Simulation summary

| formula | space group | case | functional | remark | result |
|---|---|---|---|---|---|
| spinel ZnGa2O4 | Fd-3m | Rh substituting for Zn, 25% Rh | TASK | - | net μ_spin per cell 3 μ_B; highest spin moment of any atom 2.269 μ_B |
| ScIn6GaN8 | No. 12 | neutral V(N) (site 2 of 4), 32-atom host supercell, chemical potentials taken from the elemental phases | HSE06 | doubtful: it includes the strain energy of another functional's geometry | ΔEf 1.92 eV |